First-principles data

Task: estimate the r2SCAN+D3(BJ) result for Ga3In3S3Se2Te in P31m, no. 157.
Answer: me* 0.18 m_0

Q: What does r2SCAN+rVV10 give for O2Pd in R-3m, no. 166?
A: The me* is 0.79 m_0.

Task: estimate the PBEsol+D3(BJ) result for NaBeAs in P4/nmm (remark: doubtful).
Answer: me* 0.46 m_0

Q: What does optB88-vdW give for IrNaS2 in R-3m, no. 166?
A: The me* is 0.37 m_0.

Task: estimate the mBJ result for BaN2Sn in I-42d, no. 122.
Answer: me* 0.40 m_0

Task: estimate the DFT (LDA) result for Ag2S2Sr in P-3m1, no. 164.
Answer: me* 0.12 m_0

Task: estimate the DFT-r2SCAN result for GeMnNa2S4 in I-4, no. 82.
Answer: me* 3.24 m_0

Q: What does DFT-PBEsol give for AgO4PZn in I-4, no. 82?
A: The me* is 0.41 m_0.

Task: estimate the DFT-PBEsol result for CsLi2Sb in Amm2, no. 38.
Answer: me* 0.23 m_0

Q: What does optB88-vdW give for Ba2SrS3 in P-3m1?
A: The me* is 0.44 m_0.

Q: What does DFT-r2SCAN give for Al2SSe2 in C2/m?
A: The me* is 0.45 m_0.

Task: estimate the DFT-HSE06 result for H2LuO2Y in P-4m2, no. 115.
Answer: me* 0.77 m_0

Q: What does vdW-DF3-opt1 give for AlAs6Ga4Y in P3m1, no. 156?
A: The me* is 0.06 m_0.

Task: estimate the TASK result for CaMg5Se6 in C2/m, no. 12.
Answer: me* 0.41 m_0

Task: estimate the SOGGA result for CdHgSe4Zn2 in P-42m, no. 111.
Answer: me* 0.04 m_0

Q: What does DFT-r2SCAN give for BiINa2O6 in Fm-3m, no. 225?
A: The me* is 0.30 m_0.

Q: What does DFT-PBEsol give for NaCaTeI in R3m (remark: doubtful)?
A: The me* is 0.58 m_0.

Task: estimate the HLE17 result for BaCa2O6Sr3 in C2/m, no. 12 (remark: doubtful).
Answer: me* 0.62 m_0

Task: estimate the DFT-HSE06 result for ZnAl2HfN4 in I-42m.
Answer: me* 0.46 m_0

Q: What does r2SCAN+D3(BJ) give for K2PRb in Fm-3m, no. 225?
A: The me* is 0.21 m_0.

Q: What does DFT-r2SCAN give for Be3Zn5S5Se3 in P3m1?
A: The me* is 0.25 m_0.

Q: What does r2SCAN+D3(BJ) give for Ag4BaCaS4 in C2/m, no. 12?
A: The me* is 0.20 m_0.

Q: What does DFT-PBEsol give for CaO2Sr in R-3m, no. 166?
A: The me* is 0.52 m_0.

Q: What does DFT-r2SCAN give for Cd5MgS4Te2 in Cm, no. 8?
A: The me* is 0.15 m_0.